compound; symmetry; system; functional; DOS within ~0.4 eV of E_F [states/eV per atom]; spin polarisation near the Fermi level [%]; total spin moment per cell [μB]; maximum local spin moment [μB]
ZrNi5As; P4/mmm; neutral Ni-on-Zr antisite, 28-atom cell; DFT-r2SCAN; 0.509; -18.94; 1.103; 0.843